DFT results

We ran r2SCAN+rVV10 with independent particles and HSE06's gap, where absorption reaches 1 per μm on tetragonal AlZn2CuS4 (I-42m, tetragonal) and found that its absorption onset (α = 1 μm⁻¹) is 3.27 eV.

We ran r2SCAN with independent particles and HSE06's gap, where absorption reaches 1 per μm on orthorhombic SrGe2O5 (Pbam, orthorhombic) (remark: by direct transitions alone, 0.28 eV above the indirect gap) and found that its absorption onset (α = 1 μm⁻¹) is 4.49 eV.

When ε-silver vanadium oxide (C2/m, monoclinic) (gap: HSE06, wavelength: 589, thickness: 500) is calculated with r2SCAN+D4 with independent particles and HSE06's gap, where absorption reaches 1 per μm (remark: by direct transitions alone, 0.21 eV above the indirect gap), the absorption onset (α = 1 μm⁻¹) is 2.05 eV.

When K2TeO3 (P-3) (gap: HSE06, wavelength: 589, thickness: 500) is calculated with r2SCAN with independent particles and HSE06's gap, where absorption reaches 1 per μm (remark: by direct transitions alone, 0.20 eV above the indirect gap), the absorption onset (α = 1 μm⁻¹) is 5.04 eV.

We ran r2SCAN with independent particles and r2SCAN0's gap, where absorption reaches 1 per μm on orthorhombic barium metaplumbate (gap: own, wavelength: 589, thickness: 500) (remark: 0.68 eV above the gap) and found that its absorption onset (α = 1 μm⁻¹) is 1.91 eV.

When stannite InZn2CuS4 is calculated with r2SCAN+rVV10 with independent particles and HSE06's gap, where absorption reaches 1 per μm, the absorption onset (α = 1 μm⁻¹) is 2.12 eV.

We ran r2SCAN with independent particles and G0W0's gap, where absorption reaches 1 per μm on Ga4GeSb2Se (I-42m) and found that its absorption onset (α = 1 μm⁻¹) is 0.70 eV.

When zinc aluminate spinel (gap: HSE06, wavelength: 589, thickness: 500) is calculated with r2SCAN with independent particles and HSE06's gap, where absorption reaches 1 per μm, the absorption onset (α = 1 μm⁻¹) is 6.15 eV.

We ran r2SCAN with independent particles and HSE06's gap, where absorption reaches 1 per μm on tetragonal LiInTe2 (lithium indium telluride) (I-42d, tetragonal) and found that its absorption onset (α = 1 μm⁻¹) is 2.53 eV.

We ran r2SCAN with independent particles and HSE06's gap, where absorption reaches 1 per μm on monoclinic ZrNa2Se3 (C2/m, monoclinic) (gap: HSE06, wavelength: 589, thickness: 500) (remark: by direct transitions alone, 0.42 eV above the indirect gap) and found that its absorption onset (α = 1 μm⁻¹) is 2.55 eV.

We ran r2SCAN with independent particles and HSE06's gap, where absorption reaches 1 per μm on orthorhombic ordered Sc0.5Ga0.5N (Pna21, orthorhombic) and found that its absorption onset (α = 1 μm⁻¹) is 4.69 eV.

We ran r2SCAN with independent particles and r2SCAN0's gap, where absorption reaches 1 per μm on cubic Sc2Ge2O7 (scandium pyrogermanate) (Fd-3m, cubic) (gap: own, wavelength: 193, thickness: 500) (remark: by direct transitions alone, 0.12 eV above the indirect gap) and found that its absorption onset (α = 1 μm⁻¹) is 6.90 eV.

We ran r2SCAN with independent particles and HSE06's gap, where absorption reaches 1 per μm on orthorhombic Ga2ZnGeN4 (Pmn21, orthorhombic) and found that its absorption onset (α = 1 μm⁻¹) is 3.44 eV.

We ran r2SCAN with independent particles and HSE06's gap, where absorption reaches 1 per μm on tetragonal GaZn2CuTe4 (I-42m, tetragonal) (remark: by direct transitions alone, 0.12 eV above the indirect gap) and found that its absorption onset (α = 1 μm⁻¹) is 1.99 eV.

We ran r2SCAN with independent particles and HSE06's gap, where absorption reaches 1 per μm on tetragonal SnGa2MgAs4 (I-42m, tetragonal) (gap: HSE06, wavelength: 589, thickness: 500) and found that its absorption onset (α = 1 μm⁻¹) is 1.30 eV.

When monoclinic VZrO4 (P2/c, monoclinic) (gap: HSE06, wavelength: 193, thickness: 500) is calculated with r2SCAN with independent particles and HSE06's gap, where absorption reaches 1 per μm (remark: by direct transitions alone, 0.10 eV above the indirect gap), the absorption onset (α = 1 μm⁻¹) is 3.02 eV.